First-principles data

[r2SCAN+SOC] HgGeSb2 [No. 160], -0.8% uniaxial strain along [0001]: average DOS within approximately ±0.2 eV of the Fermi level = 0.261 states/eV per atom
[GW (G₀W₀@PBE)] AgAlS2 [No. 156], +1% uniaxial strain along [1-100]: calculated minimum direct energy gap = 2.935 eV [expt.: unstrained AgAlS2 (chalcopyrite, I-42d): band gap 3.13 eV]
[r²SCAN] CoPd [No. 166]: average DOS within approximately ±0.2 eV of the Fermi level = 1.030 states/eV per atom, mean carrier speed at the Fermi energy = 3.837 10⁵ m/s, spin polarization near EF = -75.28 %, maximum local spin moment = 2.087 μB [expt.: CoPd (phase not stated): ordered moment 1.97 μB (for Co, neutron diffraction)]
[HSE03] YSc4AlN6 [Cm]: calculated minimum direct energy gap = 1.262 eV
[PBE] wurtzite SiC, -1% biaxial strain in the (0001) plane: cell parameter a = 3.061 angstrom, unit-cell edge length c = 5.084 angstrom, theoretical density = 3.229 g cm⁻³, mean distance to the closest neighbouring atom = 1.879 angstrom, min. C–1NN distance = 1.879 angstrom, longest C–neighbour distance in the first coordination sphere = 1.904 angstrom [expt.: unstrained SiC (2H wurtzite, P63mc): a = 3.079, c = 5.053 Å (single crystal, X-ray diffraction), density 3.2 g/cm³ (single crystal, X-ray density, X-ray diffraction)]
[LDA] MoSnTe4 [No. 156]: average DOS within approximately ±0.2 eV of the Fermi level = 0.770 states/eV per atom
[PBEsol] AgBeSb [No. 186]: bulk modulus B0 = 59 GPa
[PET-OMat-S (machine-learned potential)] YSc3GaN5 [Cm]: mean atomic volume = 12.0 Å3/atom
[PBE] Ge5S2Se3 [No. 166]: ΔHf = -0.20 eV per atom
[GW (G₀W₀@PBE)] ZrI4 [No. 215]: calculated minimum direct energy gap = 4.671 eV
[HSE06@PBE] Hf3N2O3 [No. 63], +2.25% uniaxial strain along [001]: calculated minimum direct energy gap = 4.813 eV
[PBEsol] Ba2ZrSnO6 [No. 123], +3% uniaxial strain along [001] (remark: without LO-TO splitting): highest-frequency Γ mode without LO–TO splitting = 625 cm-1
[PET-OMAD-S (machine-learned potential)] fluorite-type NiSi2, -3% uniaxial strain along [001], other dimensions held: lowest q = 0 optical phonon frequency ν_opt (minus sign if imaginary) = 323.8 cm-1
[PBEsol] Cs2CdZnO3 [No. 7], +1% biaxial strain in the (100) plane: direction-averaged hole mass mh (harmonic mean) = 1.722 m_0, strain energy per atom = 0.964 meV per atom, mean in-plane stress (negative in compression) = 1.045 GPa
[PBE] Lu2IrNi [No. 225], on the lattice of Dy2IrNi: magnetic moment = 0.00 μB/atom
[PBE+D3(BJ)] Zr4S3Se4Te [No. 8]: mean atomic volume = 24.0 Å3/atom